formula; symmetry; case; theory; remark; result; experiment
cubic Ir3Mn4PtSn4; P-43m, #215; -; optB88-vdW; not the ground state; "electronic DOS in a window of about ±0.4 eV centered on the Fermi energy 0.830 states/eV per atom; spin polarization ratio near the Fermi energy -30.77 %; largest local spin magnetic moment μ_spin 3.532 μ_B"; -
orthorhombic C2Ge3Si2Sn; Pmm2, #25; -; PET-OMat-S (machine-learned potential); doubtful: the cell and its end members may not have kept one structure; energy relative to the composition-weighted average of SnSi5C2 and SnGe5C2 in their Pmm2 forms 18.66 meV atom⁻¹; -
AlCa2Si; -; slab cut parallel to the (010) plane, roughly 11 angstroms thick, using the ordered phase's crystallographic axes; GGA-PBEsol; -; theoretical energy band gap 0.00 eV; -
orthorhombic Nb14PtSn; Cmmm, #65; neutral Pt_Nb (site 2 of 6), relative to the pure elements, supercell of 32 atoms; GGA-PBEsol; -; ΔEf -1.34 eV; -
rhombohedral InNZr2; R-3m, #166; (11-20) surface, d_slab = 4.9 Å; r2SCAN+SOC; -; E_vac − EF 3.50 eV; -
tetragonal MgMnSc2; P4/mmm, #123; neutral V_Mg, periodic cell with 32 atoms; PBEsol+DMFT; -; "largest lasting magnetic moment of any d shell in the paramagnetic regime 1.247 μ_B; largest equal-time local magnetic moment of any d shell 2.247 μ_B"; -
monoclinic Ga2Mg3O8Sn; Cm, #8; neutral V_O (site 2 of 8), periodic cell with 28 atoms; r²SCAN; -; "theoretical largest spacing between adjacent energy levels near the Fermi level 1.534 eV; theoretical HOMO-LUMO gap 1.534 eV"; -
tetragonal Ba3Mg4Zn4; I-42m, #121; La_Ba, sublattice concentration 1/9; vdW-DF-C09; doubtful: it includes the strain energy of another functional's geometry; energy of substitution -0.14 eV; -
rhombohedral CdHgSTe; R3m, #160; P_S, sublattice concentration 1/7; rMS-RPBEl; -; energy of substitution 1.04 eV; -
hexagonal B6ScV2; P6/mmm, #191; (10-10) surface, d_slab = 18.1 Å; HSE06; -; electronic DOS in a window of about ±0.2 eV centered on the Fermi energy 0.191 states/eV per atom; -
orthorhombic N15PTi10Zr6; C222, #21; -; r2SCAN+rVV10; -; electronic DOS in a window of about ±0.4 eV centered on the Fermi energy 0.415 states/eV per atom; -
orthorhombic In2STe2; Imm2, #44; (100) surface, d_slab = 8.7 Å; HSE06; -; theoretical minimum direct band gap 2.282 eV; -
monoclinic Ge3S2Se3Sn2; Cm, #8; (010) surface, d_slab = 4.0 Å; HSEsol; -; theoretical energy band gap 1.63 eV; -
monoclinic Pb4Se2SnTe3; C2/m, #12; Bi_Te (site 2 of 2), sublattice concentration 1/9; HSE06; -; theoretical HOMO-LUMO gap 0.000 eV; -
orthorhombic Cu2FeGeSe4; Fmm2, #42; Co_Cu, sublattice concentration 1/8; HSE06; -; "total magnetic moment per cell 2 μ_B; largest local spin magnetic moment μ_spin 3.421 μ_B"; -
tetragonal Ga6Tb; P4/nbm, #125; Al_Ga (5-fold site), sublattice concentration 1/24; PET-OMat-S (machine-learned potential); -; energy of substitution 0.19 eV; -
tetragonal O6Ta2Zn; P4_2/mnm, #136; Ni_Zn, sublattice concentration 1/4; GGA-PBEsol; -; "total magnetic moment per cell 2 μ_B; largest local spin magnetic moment μ_spin 1.563 μ_B"; -
monoclinic C2Ge2Si3Sn; Pm, #6; Nb_Sn (site 1 of 2), sublattice concentration 1/4; GGA-PBEsol; -; energy of substitution 0.56 eV; -
orthorhombic Al2Co5Ir; Amm2, #38; neutral Co_Al (site 1 of 2), relative to the pure elements, supercell of 32 atoms; vdW-DF2; doubtful: it includes the strain energy of another functional's geometry; ΔEf 0.94 eV; -
L12 Rh3Ta; Pm-3m, #221; (111) surface, d_slab = 8.9 Å; r2SCAN+D3(BJ); -; E_vac − EF 4.96 eV; -
cinnabar-phase CdTe; -; Ga_Cd, sublattice concentration 1/12; r2SCAN+rVV10; -; "theoretical largest spacing between adjacent energy levels near the Fermi level 0.292 eV; theoretical HOMO-LUMO gap 0.000 eV"; undoped CdTe (F-43m): band gap = 1.47 eV (direct)
laitakarite (Bi4Se3); -; -; HISS; -; theoretical HOMO-LUMO gap 0.000 eV; -
hexagonal SiTi2; P-62m, #189; (10-10) surface, d_slab = 11.8 Å; MACE-MPA-0 (machine-learned potential); -; surface energy γ 2.13 J m⁻²; -
YMoN3; P21/m; (010) surface, 3.6 Å film; TASK; -; electron affinity χ 2.02 eV; -
rhombohedral CoPdSi4; R-3m, #166; (11-20) surface, d_slab = 7.7 Å; GAM; -; electronic DOS in a window of about ±0.2 eV centered on the Fermi energy 0.417 states/eV per atom; -
monoclinic HfPt8; C2/m, #12; -; r²SCAN; -; electronic DOS in a window of about ±0.4 eV centered on the Fermi energy 0.810 states/eV per atom; -
SnSi4C5; Cm; B substituting for C (site 2 of 5), 1 in 15; r²SCAN; -; energy of substitution 1.75 eV; -
monoclinic Au2Bi4Rh; C2/m, #12; neutral V_Bi (site 1 of 3), relative to the pure elements, supercell of 28 atoms; HSE06; doubtful: it includes the strain energy of another functional's geometry; ΔEf 1.66 eV; -
rhombohedral AuPd3Sb6Sn2; R-3, #148; Cd_Pd, sublattice concentration 1/6; r²SCAN; -; energy of substitution 1.57 eV; -
rhombohedral BaCo3NiO8; R-3m, #166; -; EV93; -; largest local spin magnetic moment μ_spin 0.298 μ_B; -
monoclinic PtSe8Sn2Zr; C2, #5; -; rVV10; -; lowest optical-branch frequency at the BZ center (negative for an imaginary mode) -63.90 cm⁻¹; -
monoclinic La3O9Sc2Y; Cm, #8; -; HSE06; -; "theoretical largest spacing between adjacent energy levels near the Fermi level 5.196 eV; theoretical HOMO-LUMO gap 5.196 eV"; -